Simulation summary

crystal  system  theory  remark  adsorption energy, defined as E(adsorbate/surface) − E(surface) − E(free adsorbate) [eV]
(allyl)(cyclopentadienyl)palladium adsorbed on α-cristobalite SiO2(101) with 4.9 single silanols per nm²  molecularly adsorbed at 0.61 per nm²  HSE06-D3//r2SCAN+rVV10  the same calculation in r2SCAN+rVV10 missed its lab check  -0.85